Computed values

## MnS (R-3m)
DFT-LDA results
highest spin magnetic moment among all atomic sites: 4.366 Bohr magnetons
expt.: MnS (α, Fm-3m): ordered moment = 5 μB (for Mn, low temperature, neutron diffraction)

## WSSe, S_W^× in a sheet, simulation box of 36 atoms
GGA-PBEsol results
remark: doubtful
electron affinity (EA): 4.34 eV

## MoWSi4 (110) surface (P4/mmm), 9.0-Å-thick slab
r²SCAN results
N(E) within ~0.2 eV of E_F: 0.411 states/eV per atom

## LaIrSi3 (I4mm), neutral Si vacancy (5-fold site), 45-atom cell
r2SCAN+D3(BJ) results
N(E) within ~0.4 eV of E_F: 0.301 states/eV per atom

## Ta2HfO6 (11-20) surface (P-3m1), 7.2-Å-thick slab
GGA-PBEsol results
valence band maximum below the vacuum level: 4.25 eV

## Ni3CoSi8 (Pmmm), As_Si (next to 2 Co, 2 Ni and 6 Si), 6.25% As substitution
GGA-PBEsol results
N(E) within ~0.4 eV of E_F: 0.237 states/eV per atom

## HfSiO4 (010) surface (Cmmm), 13.0-Å-thick slab
PW91 results
remark: doubtful: it includes the strain energy of another functional's geometry
surface energy per unit area: 1.13 J/m^2

## Ti2CN (010) surface (Cmmm), 10.6-Å-thick slab
r²SCAN results
WF: 3.36 eV

## PtNiGeSi (Pmn21), (100) surface, 5.3 Å film
GGA-PBEsol results
N(E) within ~0.2 eV of E_F: 0.531 states/eV per atom

## GaInPSb (P3m1), ε_biaxial = +2%, strain plane (0001) in the ordered-cell basis
GGA-PBE results
N(E) within ~0.4 eV of E_F: 0.165 states/eV per atom

## brucite-type H2FeO2, isolated sheet, 3-layer slab
vdW-DF results
electron affinity (EA): 1.50 eV

## Al2GaScLu4O12 (R3)
GGA-PBEsol results
remark: doubtful
calculated energy band gap: 3.61 eV